When a rearranged form of fluorinated rutile TiO2(110), with terminal F and bridging F, after adsorbing 0.9 HF per nm² (1.15 nm² cell) is calculated with r2SCAN+rVV10 (remark: from a provisional projection; sensitive to the slab's thickness), the mean H-O ICOHP for added H bonded to 1 O is -9.32 eV and the average covalent bond order ICOBI between H and O for newly added H bonded to 1 O is 0.75.